Simulation summary

Calculations on AgPaSe3 (Cmcm) (temperature: 300) with scattering in proportion to the density of states in r2SCAN with spin-orbit coupling yield a thermopower of the undoped material at 300 K with DOS-proportional scattering of 83 μV/K.